First-principles data

[r2SCAN+SOC] tetragonal CdZnSe2 [P-4m2, #115]: valence-band split-off energy = 0.36 eV, valence-band spin splitting = 0.00 meV, conduction-band spin splitting Δc = 0.00 meV
[r2SCAN+SOC] tetragonal CsRb2VSe4 [I-42m, #121]: valence-band split-off energy = 0.18 eV, valence-band spin splitting = 0.00 meV, conduction-band spin splitting Δc = 0.00 meV